DFT results

Crystal  Space group  Theory  Remark  V/N [A^3/atom]
W3Mo4  C2/m  MACE-MPA-0 (machine-learned potential)  -  15.8
RhPtO$_2$  R$\bar{3}$m  PBEsol  -  11.7
Rb$_3$K$_3$Cd$_6$As$_5$P  P31m  HSE06  -  31.2
Nb2Pt  C2/m  HSE06  -  16.7
FeN$_2$  Pnnm  r2SCAN  doubtful: it relaxed to a cell whose proportions differ from the given one's by over 8%  8.0
Tl5BiSe4  C2/m  PET-OMat-S (machine-learned potential)  -  34.1
MnNi6Ga  P-6m2  r2SCAN  doubtful  11.2
TiAu$_2$Zn$_2$  Cmcm  BEEF-vdW  -  16.7